Calculated properties

formula	space group	system	theory	remark	surface energy per unit area [J m-2]
intermetallic V4Al3(100) slab	I4/mmm, no. 139	6.2-Å-thick slab	HISS	doubtful: it includes the strain energy of another functional's geometry	2.48
intermetallic Ti4CoAl3(010) slab	Cm, no. 8	6.0-Å-thick slab	LDA	doubtful: it includes the strain energy of another functional's geometry	2.12